DFT results

| Compound | Space group | lab value | Method | Result |
|---|---|---|---|---|
| SrYScTe$_4$ | P2/m, no. 10 | - | DFT (r2SCAN) | absolute ratio of negative- to positive-Grüneisen mode contributions to thermal expansion at 300 K, calculated with r²SCAN 1 %; fully quasi-harmonic mean linear thermal expansivity at T = 300 K computed with r2SCAN 14.4 ppm/°C |
| chalcopyrite CuAlTe$_2$ | - | refractive index 3.3 (chalcopyrite) | HSE06, on the structure from r²SCAN+rVV10, of the electrons alone, at long wavelengths | birefringence Δn calculated with HSE06 0.002; n (HSE06) 2.793 |
| CuCd2GaTe4 | I-4 | - | DFT (r2SCAN) | density 5.82 g/cc; signed distance to the hull of all other phases (positive above) 13 meV per atom; E$_{coh}$ per atom 2.69 eV atom⁻¹ |
| Y$_4$N$_3$S | R$\bar{3}$m, no. 166 | - | DFT (r2SCAN) | magnetic moment 0.0 μ_B/atom |